Computed values

When NaSrSb in F-43m is calculated with PET-MAD-S 1.6 (machine-learned potential) (remark: without LO-TO splitting), the top optical phonon is 145 cm⁻¹.

When Pb2Si in P3m1 is calculated with PBEsol (remark: without LO-TO splitting), the top optical phonon is 278 cm⁻¹.

When InGa2Al3As4Sb2 in Cm, monoclinic (+3% axial strain in the [100] direction) is calculated with PET-OMAD-S (machine-learned potential) (remark: without LO-TO splitting), the top optical phonon is 338 cm⁻¹.

When HfHgSe2 (hafnium mercury selenide) in R-3m, rhombohedral is calculated with PBEsol (remark: without LO-TO splitting), the top optical phonon is 225 cm⁻¹.

When HgGa4P4Se in R3m, rhombohedral is calculated with HSE06 (remark: without LO-TO splitting), the top optical phonon is 382 cm⁻¹.

We ran WC on CsRbK2I4 (cesium rubidium potassium iodide) in P2/m, monoclinic (remark: without LO-TO splitting) and found that its top optical phonon is 125 cm⁻¹.

When Ag2InAlO2Se2 in P1, triclinic is calculated with r2SCAN (remark: without LO-TO splitting), the top optical phonon is 770 cm⁻¹.

When TaPtSe3Te in Cm, monoclinic (under biaxial strain of -1.2% in the (100) plane) is calculated with r2SCAN+D3(BJ) (remark: without LO-TO splitting), the top optical phonon is 265 cm⁻¹.